| Compound | Space group | Method | Result |
|---|---|---|---|
| AlAsS3 | #12 | r2SCAN+rVV10 | electron DOS mass mde 0.83 mₑ; NC (300 K) 1.9e+19 cm^-3; CB1–CB2 separation 0.38 eV; hole mass 0.98 mₑ; mdh* 5.9 mₑ; 300 K effective density of valence-band states NV 3.6e+20 cm^-3 |
| F4Sr | #12 | r2SCAN meta-GGA | elastic stiffness constant C46 7.9 GPa |
| C10H10HgI2N4 | P-1 | r2SCAN+rVV10 | E above hull 260 meV atom⁻¹; cohesive energy 4.57 eV per atom; density 3.05 g/cc; formation enthalpy with spin-orbit coupling -0.004 eV per atom |
| Ag3Al4AuLa2 | #115 | r2SCAN meta-GGA | lightness (L*) 79; redness (a*) -1; CIE 1976 b* coordinate 2; CIELAB chroma C* 2 |
| C12H13ClN2O3 | #4 | r2SCAN+rVV10 | electron effective mass along [010] 6.4 mₑ |
| CaCo(PO4)2 | C2/m | r2SCAN+U | P–O nearest-neighbor distance 1.53 Å; Co–O nearest-neighbor distance 1.84 Å; Ca–O nearest-neighbor distance 2.35 Å |
| Cr4InAlC2 | P-6m2 | r2SCAN meta-GGA | electronic density of states at the Fermi level N(EF) 0.41 per eV per atom |
| ordered Sr0.5Ca0.5Mg3 | #38 | r2SCAN meta-GGA | free-carrier plasma frequency 4.49 eV; rms Fermi velocity ⟨v_F²⟩^(1/2) 6.06 ×10⁵ m/s; ρλ 15.6 ×10⁻¹⁶ Ω m²; minimum plasma frequency 4.24 eV; maximum Drude plasma frequency 4.69 eV; ρλ product along the best axis 14.4 ×10⁻¹⁶ Ω m² |